First-principles data

rMS-RPBEl gives a N atom occupying a S lattice site (NS) in a sheet of germanium(II) sulfide (11.1% N) (remark: doubtful: a missing or small moment may come from starting with too little spin, or none) an E_vac − E_F of 5.82 eV.
r²SCAN+SOC predicts that rhombohedral Pt2CuIn4 (10-11) in #166 (3.7 Å film) has an E_vac − E_F of 4.04 eV.
PBEsol predicts that the (110) surface of MgLaYAl in F-43m (7.9 Å film) has an E_vac − E_F of 3.53 eV.
HISS predicts that a slab cut parallel to the (110) plane of Zr2PdAl (about 11 Å thick, with Ga for the outermost Al) has an E_vac − E_F of 3.86 eV.
TM gives tetragonal CaScAu4 (101) in #123 (13.3 Å film) an E_vac − E_F of 4.25 eV.
r2SCAN gives rhombohedral YScO2 (11-20) in #166 (10.6 Å film) an E_vac − E_F of 2.50 eV.
vdW-DF-cx gives orthorhombic Au2In (100) in #36 (8.8 Å film) (remark: doubtful: the cells may differ in a second way, such as a distortion that only some of them made, so their differences needn't come from the stated change) an E_vac − E_F of 4.33 eV.
vdW-DF2 gives the (110) surface of Ti8Zn in I4/mmm (12.2 Å film) an E_vac − E_F of 4.35 eV.
HSE06 predicts that orthorhombic TiNbMo4 (010) in #65 (14.3 Å film) has an E_vac − E_F of 3.90 eV.
HSEsol gives monoclinic Pd8AuSn2 (110) in #12 (7.8 Å film) an E_vac − E_F of 4.66 eV.
PBEsol gives monoclinic SrCeI4 (100) in #15 (8.3 Å film) an E_vac − E_F of 3.76 eV.
HSE06 gives orthorhombic La2RhSn4 (110) in #38 (8.1 Å film) an E_vac − E_F of 3.54 eV.
r²SCAN+D3(BJ)-ATM+SOC gives a two-dimensional crystal of trigonal LaGeI in #164 (2 layers) (remark: doubtful) an E_vac − E_F of 4.14 eV.
PBEsol gives tetragonal HfGeS (100) in #129 (5.4 Å film) an E_vac − E_F of 4.44 eV.
PBEsol gives tetragonal CuAuSn (100) in #139 (6.1 Å film) (remark: doubtful: the k-mesh, or the interpolation on it, may be too coarse) an E_vac − E_F of 4.59 eV.
HSE06 predicts that the (101) surface of Sc3PtNi2 in P4/mmm (12.0 Å film) has an E_vac − E_F of 3.36 eV.
HSE06 gives tetragonal Lu2BiO2 (101) in #139 (7.2 Å film) (remark: doubtful) an E_vac − E_F of 2.83 eV.
PBEsol gives tetragonal Fe2PtAu (110) in #123 (5.7 Å film) an E_vac − E_F of 4.94 eV.
HSE06 predicts that the (010) surface of TiSn2 in Fddd (4.8 Å film) has an E_vac − E_F of 3.79 eV.
PBEsol gives the (010) surface of HfTi2VO8 in Immm (9.8 Å film) an E_vac − E_F of 5.00 eV.
SCAN+rVV10 gives monoclinic HfTa6Mo2 (001) in #12 (9.4 Å film) an E_vac − E_F of 3.84 eV.
r²SCAN+rVV10 predicts that tetragonal VRuNiGa (100) in #119 (3.8 Å film) has an E_vac − E_F of 4.76 eV.
HSE06 gives tetragonal BaInP (110) in #129 (9.6 Å film) an E_vac − E_F of 3.55 eV.
PBEsol gives a two-dimensional crystal of Ta2BSe2 an E_vac − E_F of 5.14 eV.
HSE03 predicts that trigonal Au6GeBi2 (0001) in #164 (11.6 Å film) has an E_vac − E_F of 4.83 eV.
r2SCAN predicts that cubic Nb2VMo (110) in #216 (6.7 Å film) has an E_vac − E_F of 4.66 eV.
r²SCAN+rVV10 gives the (10-10) surface of Ca3Ag3As2Sb in P-62m (18.7 Å film) (remark: doubtful) an E_vac − E_F of 2.22 eV.
r²SCAN+SOC gives tetragonal CaLa2Zn (110) in #99 (12.9 Å film) an E_vac − E_F of 2.82 eV.
MS1 predicts that the (11-20) surface of AuCu in R-3m (12.7 Å film) has an E_vac − E_F of 4.68 eV.
HSE06 gives a slab cut parallel to the (100) plane of YPd2Au8 (about 7 Å thick (on the ordered crystal's own axes), with Li for the outermost Au) an E_vac − E_F of 3.89 eV.
HISS predicts that cubic Ni8N (111) in #225 (16.4 Å film) (remark: doubtful: this k-mesh is coarse for a metal) has an E_vac − E_F of 4.44 eV.
HSE12 predicts that tetragonal Rh2Pt (101) in #139 (10.5 Å film) has an E_vac − E_F of 4.84 eV.